* CdS(110) [F-43m]/LaSF(001) [P4/nmm] stack: r2SCAN+rVV10 with HSE06 band edges valence offset (film less substrate) 0.589 eV, conduction offset (film less substrate) 0.346 eV
* LaCuO2(01-12) [R-3m]/CaZnF4(101) [I41/a] stack: r2SCAN+rVV10 with HSE06 band edges valence offset (film less substrate) 4.22 eV, conduction offset (film less substrate) 0.212 eV
* BeSiN2(100) [Pna21]/CaO(100) [Fm-3m] stack, fit 2: r2SCAN+rVV10 with HSE06 band edges valence offset (film less substrate) 0.119 eV, conduction offset (film less substrate) 1.31 eV
* Rb2Se(111) [Fm-3m]/LiF(100) [Fm-3m] stack: r2SCAN+rVV10 with HSE06 band edges valence offset (film less substrate) 5.61 eV, conduction offset (film less substrate) -3.61 eV
* TlBr(110) [Pm-3m]/CsCl(110) [Pm-3m] stack: r2SCAN+rVV10 with HSE06 band edges valence offset (film less substrate) 1.61 eV, conduction offset (film less substrate) -3.13 eV
* 4H SiC(11-20) on R-3 MgTiO3(01-12): r2SCAN+rVV10 with HSE06 band edges valence offset (film less substrate) 3.09 eV, conduction offset (film less substrate) 0.961 eV
* InGaN2(010) [Pmc21] [wurtzite (10-10)]/Ba4Sb2O(001) [I4/mmm] stack: r2SCAN+rVV10 with HSE06 band edges valence offset (film less substrate) -0.965 eV, conduction offset (film less substrate) -0.327 eV
* C(110) [Fd-3m]/Zn2SnO4(100) [Imma] [spinel (110)] stack: r2SCAN+rVV10 with HSE06 band edges valence offset (film less substrate) 1.19 eV, conduction offset (film less substrate) 3.68 eV
* Fm-3m KH(100) on Fm-3m CaF2(111): r2SCAN+rVV10 with HSE06 band edges valence offset (film less substrate) 4.93 eV, conduction offset (film less substrate) -0.0583 eV
* Fm-3m MgS(100) on F-43m GaAs(100): r2SCAN+rVV10 with HSE06 band edges valence offset (film less substrate) -2.19 eV, conduction offset (film less substrate) 0.343 eV
* K2SO4(100) [Pnma]/GaAs(110) [F-43m] stack: r2SCAN+rVV10 with HSE06 band edges valence offset (film less substrate) -3.08 eV, conduction offset (film less substrate) 3.19 eV
* YCuS2(100) [Pnma]/BaTe2(101) [I4/mcm] stack: r2SCAN+rVV10 with HSE06 band edges valence offset (film less substrate) -0.760 eV, conduction offset (film less substrate) 0.811 eV
* MgAl2O4(110) [Fd-3m]/NiFe2O4(010) [Imma] [spinel (110)] stack, fit 2: r2SCAN+rVV10 with HSE06 band edges valence offset (film less substrate) -1.50 eV, conduction offset (film less substrate) 3.26 eV
* R-3 CaSnO3(0001) on R-3c Al2O3(0001): r2SCAN+rVV10 with HSE06 band edges valence offset (film less substrate) 0.220 eV, conduction offset (film less substrate) -3.17 eV
* Pmc21 ScAlN2(110) [wurtzite (10-10)] on R-3c AlF3(10-14): r2SCAN+rVV10 with HSE06 band edges valence offset (film less substrate) 3.78 eV, conduction offset (film less substrate) -2.76 eV
* La2O3(0001) [P-3m1]/TiO2(110) [P42/mnm] stack, fit 2: r2SCAN+rVV10 with HSE06 band edges valence offset (film less substrate) 0.440 eV, conduction offset (film less substrate) 2.34 eV
* Pm-3m KMgF3(110) on Pm-3m BaSnO3(110), fit 3: r2SCAN+rVV10 with HSE06 band edges valence offset (film less substrate) -2.74 eV, conduction offset (film less substrate) 4.47 eV
* Y3TaO7(010) [C2221]/BN(110) [F-43m] stack: r2SCAN+rVV10 with HSE06 band edges valence offset (film less substrate) 0.403 eV, conduction offset (film less substrate) -0.324 eV
* CdS(110) [F-43m]/Zn2SnO4(010) [Imma] [spinel (110)] stack: r2SCAN+rVV10 with HSE06 band edges valence offset (film less substrate) 0.667 eV, conduction offset (film less substrate) -0.0389 eV
* P4/nmm PrSF(001) on P63mc CdBr2(0001) [4H polytype]: r2SCAN+rVV10 with HSE06 band edges (remark: 4f levels left out) valence offset (film less substrate) 1.13 eV, conduction offset (film less substrate) -0.683 eV
* P4/nmm LaSF(001) on Cmcm Ta3N5(001): r2SCAN+rVV10 with HSE06 band edges valence offset (film less substrate) -1.37 eV, conduction offset (film less substrate) -1.25 eV
* Sb2Te3(0001) [R-3m]/PrCuS2(001) [P21/c] stack: r2SCAN+rVV10 with HSE06 band edges (remark: 4f levels left out) valence offset (film less substrate) 0.768 eV, conduction offset (film less substrate) -1.08 eV
* Ba2OTe(001) [P4/nmm]/BaSiO3(001) [P212121] stack: r2SCAN+rVV10 with HSE06 band edges valence offset (film less substrate) 2.65 eV, conduction offset (film less substrate) -1.39 eV
* GaP(110) [F-43m]/BaF2(111) [Fm-3m] stack: r2SCAN+rVV10 with HSE06 band edges valence offset (film less substrate) 5.09 eV, conduction offset (film less substrate) -1.54 eV
* Pm-3m SrZrO3(100) on R3m Sb2TeSe2(0001): r2SCAN+rVV10 with HSE06 band edges valence offset (film less substrate) -1.18 eV, conduction offset (film less substrate) 3.16 eV
* Y2O3(110) [Ia-3]/InSe(0001) [R3m] stack: r2SCAN+rVV10 with HSE06 band edges valence offset (film less substrate) -0.630 eV, conduction offset (film less substrate) 3.92 eV
* Fd-3m Lu2Ti2O7(100) on Fm-3m SnTe(100): r2SCAN+rVV10 with HSE06 band edges valence offset (film less substrate) -4.08 eV, conduction offset (film less substrate) -0.0641 eV
* P-3m1 SrMg2N2(0001) on I-42d CuGaS2(110), fit 2: r2SCAN+rVV10 with HSE06 band edges valence offset (film less substrate) -0.375 eV, conduction offset (film less substrate) 0.386 eV
* Fd-3m Ge(100) on P63/mmc CuScO2(11-20): r2SCAN+rVV10 with HSE06 band edges valence offset (film less substrate) 1.69 eV, conduction offset (film less substrate) -1.29 eV
* Y2SiO5(10-1) [C2/c]/CaH2(001) [Pnma] stack: r2SCAN+rVV10 with HSE06 band edges valence offset (film less substrate) -1.62 eV, conduction offset (film less substrate) 0.811 eV
* LuVO4(100) [I41/amd]/Ag2GeS3(100) [Cmc21] stack: r2SCAN+rVV10 with HSE06 band edges valence offset (film less substrate) -2.67 eV, conduction offset (film less substrate) 0.134 eV
* CdTe(110) [F-43m]/BaSrTi2O6(100) [I4mm] [perovskite (110)] stack: r2SCAN+rVV10 with HSE06 band edges valence offset (film less substrate) 2.32 eV, conduction offset (film less substrate) 0.304 eV